DFT results

HSE06 gives CrHfP (P-62m) a ΔE_f of -0.69 eV atom⁻¹.

HSE06 gives the Sc_Zr defect (14-fold site) in GeNZr3 (Cmcm) (site fraction 1/18) a N(E) within ~0.4 eV of E_F of 0.373 states/eV per atom.

HSE06 gives Co3Ni2ZnSi9 (C2/c) (far pair) a N(E) within ~0.4 eV of E_F of 0.231 states/eV per atom.

r²SCAN gives the Ag5Mg4Sn (110) surface (P4/mmm) (film thickness 7.2 Å) a nearest-neighbor distance averaged over all atoms of 2.830 Å, a slab thickness between the outermost nuclei of 5.716 Å and a shortest interatomic contact of 2.786 Å.

PBEsol gives the Ba2NiO4 (001) surface (I4/mmm) (film thickness 6.4 Å) a N(E) within ~0.2 eV of E_F of 0.896 states/eV per atom.

PBEsol gives TaSbO5 (Pmc21) (remark: doubtful: a reported test of magnetic order or of stability may not show what is said of it) a crystal density of 6.588 g cm⁻³.

PBEsol predicts that the CrB-type SiZr (100) surface (film thickness 9.3 Å) has a N(E) within ~0.2 eV of E_F of 0.736 states/eV per atom.

r²SCAN gives the Co2Rb2RhS4 (110) surface (Fmmm) (film thickness 7.4 Å) a nearest-neighbor distance averaged over all atoms of 2.436 Å, a slab thickness between the outermost nuclei of 6.492 Å and a shortest interatomic contact of 2.117 Å.

r²SCAN gives Cs3MnH5 (I4/mcm) a largest atomic spin magnetic moment of 3.694 μB.

HSE06 gives the Se4Ta (110) surface (P4/mcc) (film thickness 12.5 Å) (remark: doubtful) a work function Φ of 4.01 eV.

DD-r²SCANH predicts that the As_S defect (next to 2 Au) in AuLaS2 (Pc) (site fraction 1/16) has a calculated widest DOS gap near the Fermi level E_F of 1.995 eV, a calculated gap between the highest occupied and lowest unoccupied levels of 1.995 eV and a net spin magnetic moment per cell of 1 μB.

HSE06 predicts that the Ni_Pd defect (site 2 of 3) in Bi2Pd3S2 (C2/m) (site fraction 1/12) has a N(E) within ~0.4 eV of E_F of 0.233 states/eV per atom.

TM predicts that the Pt_Pd defect (12-fold site) in AgPd5Si (P4/mmm) (site fraction 1/20) has a N(E) within ~0.4 eV of E_F of 0.585 states/eV per atom.

r²SCAN+D3(BJ)-ATM predicts that the Be_Mg defect (site 1 of 2) in BiMgO3 (R3) (site fraction 1/8) has a calculated widest DOS gap near the Fermi level E_F of 1.191 eV and a calculated gap between the highest occupied and lowest unoccupied levels of 1.191 eV.

EV93 gives the Al2Ga3N3P2 (11-20) surface (R3m) (film thickness 6.8 Å) a calculated bandgap energy of 1.31 eV.

HSE06 gives the Ge3HfPd3Sc2 (010) surface (Amm2) (film thickness 11.6 Å) a N(E) within ~0.2 eV of E_F of 0.316 states/eV per atom.